bare W(110) surface, (cyclopentadienyl)trimethoxohafnium adsorbed on a full inhibitor layer of bis(dimethylamino)dimethylsilane (bound by SiMe2(NMe2)2 → SiC4H12N* + C2H6N*; 1.3 per nm²), less one molecule per cell,, cell footprint 1.48 nm², gas pressure set to 10 Pa; transition-state theory on r²SCAN+rVV10 (remark: not checked against measurements; with estimated vibrations); base-10 logarithm of the equilibrium fractional coverage of the intact adsorbate at 250 °C, without reactions 0.0
OH-terminated amorphous Al2O3 (7.2 OH nm⁻²), MoOCl4 adsorbed on a full inhibitor layer of ethanol (bound by EtOH + OH* → C2H5O* + H2O; 5.4 per nm²), cell footprint 1.11 nm², gas pressure set to 10 Pa; transition-state theory on r²SCAN+rVV10 (remark: not checked against measurements; one patch of a glass that a learned potential made; the slab has a lower form; with estimated vibrations); base-10 logarithm of the equilibrium fractional coverage of the intact adsorbate at 400 °C, without reactions -9.7